Calculated properties

We ran PBEsol (partly with r2SCAN force constants) + T-matrix and Boltzmann transport on Zn incorporated on the Si sublattice in 4H-silicon carbide (4H polytype, silicon h site, -1 charge state with 1 unpaired spin, defect density 1e20 cm⁻³, without electron-phonon scattering) (remark: the same calculation in r2SCAN missed its lab check on dopants that give free carriers; the defect's scattering is probably a little low; leaves out scattering by the defect's spin or reorientation; rough, as its electronic state depends on the k-points; sensitive to a small gap between the defect's levels) and found that its ⟨τ_ph-def⁻¹⟩ at 2 THz is 0.62 ns⁻¹, its ⟨τ_ph-def⁻¹⟩ at 3 THz is 4.8 ns⁻¹, its ⟨τ_ph-def⁻¹⟩ at 4 THz is 45 ns⁻¹, its ⟨τ_ph-def⁻¹⟩ at 6 THz is 170 ns⁻¹, its ⟨τ_ph-def⁻¹⟩ at 8 THz is 100 ns⁻¹ and its ⟨τ_ph-def⁻¹⟩ at 12 THz is 110 ns⁻¹. When a substitutional Ba impurity in cubic diamond (carbon) (1 × 10^20 defects per cm^3, each with charge +2 and 2 unpaired electrons, no phonon scattering by free carriers) is calculated with r2SCAN + T-matrix and Boltzmann transport (remark: this method missed its lab check on dopants that give free carriers; leaves out scattering by the defect's spin or reorientation), the ⟨τ_ph-def⁻¹⟩ at 4 THz is 510 ns⁻¹, the ⟨τ_ph-def⁻¹⟩ at 6 THz is 68 ns⁻¹, the ⟨τ_ph-def⁻¹⟩ at 8 THz is 43 ns⁻¹, the ⟨τ_ph-def⁻¹⟩ at 12 THz is 71 ns⁻¹, the ⟨τ_ph-def⁻¹⟩ at 16 THz is 150 ns⁻¹ and the ⟨τ_ph-def⁻¹⟩ at 24 THz is 170 ns⁻¹. When Gd on In's site in ZnInGaO4 (space group R3m) (ordered model, neutral, 1e20 defects/cm³) is calculated with r2SCAN + T-matrix and Boltzmann transport (remark: this method missed its lab check; the real, disordered material conducts heat much less well), the ⟨τ_ph-def⁻¹⟩ at 0.5 THz is 0.0045 ns⁻¹, the ⟨τ_ph-def⁻¹⟩ at 1 THz is 0.080 ns⁻¹, the ⟨τ_ph-def⁻¹⟩ at 1.5 THz is 0.59 ns⁻¹, the ⟨τ_ph-def⁻¹⟩ at 2 THz is 25 ns⁻¹, the ⟨τ_ph-def⁻¹⟩ at 3 THz is 24 ns⁻¹ and the ⟨τ_ph-def⁻¹⟩ at 4 THz is 39 ns⁻¹. We ran PBEsol (partly with r2SCAN force constants) + T-matrix and Boltzmann transport on Cl in an interstitial position in GaAs (gallium arsenide) (q = +1, defect density 1×10²⁰ cm⁻³, without phonon-carrier scattering) (remark: the same calculation in r2SCAN missed its lab check on dopants that give free carriers; the defect's scattering is probably a little low; from a small supercell, whose images affect the defect strongly; rough, as an atom is too loosely held to be harmonic) and found that its ⟨τ_ph-def⁻¹⟩ at 0.5 THz is 0.044 ns⁻¹, its ⟨τ_ph-def⁻¹⟩ at 1 THz is 7.2 ns⁻¹, its ⟨τ_ph-def⁻¹⟩ at 1.5 THz is 28 ns⁻¹, its ⟨τ_ph-def⁻¹⟩ at 2 THz is 66 ns⁻¹, its ⟨τ_ph-def⁻¹⟩ at 3 THz is 59 ns⁻¹ and its ⟨τ_ph-def⁻¹⟩ at 4 THz is 22 ns⁻¹. When Al incorporated on the Zr sublattice in monoclinic zirconia (space group P21/c) (q = -1, defect density 1×10²⁰ cm⁻³, without phonon-carrier scattering) is calculated with HSE06 (partly with r2SCAN force constants) + T-matrix and Boltzmann transport (remark: the same calculation in r2SCAN missed its lab check on dopants that give free carriers; the defect's scattering is probably a little low; the host's anharmonic force constants fit less well than usual), the ⟨τ_ph-def⁻¹⟩ at 3 THz is 57 ns⁻¹. When Cr incorporated on the Al sublattice in AlN (aluminum nitride) (1 × 10^20 defects per cm^3, each with charge -1 and 4 unpaired electrons, no phonon scattering by free carriers) is calculated with PBEsol (partly with r2SCAN force constants) + T-matrix and Boltzmann transport (remark: the same calculation in r2SCAN missed its lab check on dopants that give free carriers; the defect's scattering is probably a little low; leaves out scattering by the defect's spin or reorientation; sensitive to a small gap between the defect's levels), the ⟨τ_ph-def⁻¹⟩ at 2 THz is 5.3 ns⁻¹, the ⟨τ_ph-def⁻¹⟩ at 3 THz is 380 ns⁻¹, the ⟨τ_ph-def⁻¹⟩ at 4 THz is 78 ns⁻¹, the ⟨τ_ph-def⁻¹⟩ at 6 THz is 110 ns⁻¹, the ⟨τ_ph-def⁻¹⟩ at 8 THz is 99 ns⁻¹ and the ⟨τ_ph-def⁻¹⟩ at 12 THz is 110 ns⁻¹.